Calculated properties

According to HSE06 hybrid DFT, tetragonal LaFe2C2 (I4/mmm) (+3% equibiaxial strain in (001)) has a lowest Γ-point phonon frequency excluding acoustic modes (imaginary reported as negative) of 107.7 cm⁻¹.